strontium magnesium telluride (Sr2MgTe3) [P-3m1] was studied in GLLB-SC, where its electron effective mass m* equals 0.38 m₀. Within DFT-HSE06, Be2Hg5Te7 [R3m] is found to have an electron effective mass m* of 0.04 m₀. Within DFT-r2SCAN, wurtzite BeS [P63mc] is found to have a theoretical energy gap of 4.04 eV. When BeS (F-43m) is measured, the band gap is 5.5 eV. Within DFT-r2SCAN, intermetallic Nb4W [I4/m] (remark: without LO-TO splitting) is found to have a highest Γ-point phonon frequency of 221 cm⁻¹. hafnium carbide (Hf4C) [Pm-3m] was studied in MACE-MPA-0 (machine-learned potential), where its wavenumber of the lowest-lying optical phonon at the Brillouin zone centre (negative if imaginary) equals 69.06 cm⁻¹. intermetallic HfZr4 [Immm] was studied in TM, where its theoretical energy gap equals 0.00 eV. intermetallic RhAl7 [P4/mmm] was studied in DFT-HSE06, where its DOS near EF (about ±0.2 eV) equals 0.272 states/eV per atom. sodium calcium lanthanum hydride (NaCaLaH6) [P3] was studied in DFT-HSE06 (remark: without LO-TO splitting), where its highest Γ-point phonon frequency equals 1141 cm⁻¹. Within SevenNet-0 (machine-learned potential), BaCaSbH [P-6m2] is found to have a cell volume per atom of 29.3 Å³/atom. intermetallic Y2Ni2Ga [Immm] (-1.5% biaxial strain parallel to (001)) was studied in PBEsol+DMFT, where its maximum dynamically screened moment of a d shell in the paramagnetic state equals 0.038 Bohr magnetons, its largest instantaneous d-electron local moment equals 1.012 Bohr magnetons and its quasiparticle mass enhancement equals 1.139. intermetallic InLa2Zn3Al4 [P-4m2] was studied in PET-MAD-S 1.6 (machine-learned potential), where its cell volume per atom equals 20.5 Å³/atom. Within PET-OMat-S (machine-learned potential), chromium germanide (CrGe2) [Fmmm] is found to have a maximum zone-centre vibrational frequency of the computational cell of 262.2 cm⁻¹. Within DFT-HSE06, calcium yttrium zinc germanide (CaYZn2Ge2) [P-3m1] is found to have a stiffness matrix element C33 of 73.79 GPa, a stiffness matrix element C44 of 38.26 GPa, a VRH Poisson's ratio of 0.219, a longitudinal wave speed cL in a polycrystal of 4.841 km s⁻¹, a transverse acoustic velocity vT in polycrystalline form of 2.904 km s⁻¹ and an elastic Debye temperature θD of 345.5 K. indium gallium phosphide (InGa2P3) [I-4m2] (at 8 GPa) was studied in CAM-B3LYP, where its cell volume per atom equals 19.9 Å³/atom. Sr4SeTe3 [Cmmm] was studied in TASK, where its hole eff. mass (directional harmonic avg.) equals 0.476 m₀. Within DFT-r2SCAN, In3B2As5 [R3m] is found to have a wavenumber of the lowest-lying optical phonon at the Brillouin zone centre (negative if imaginary) of 31.81 cm⁻¹.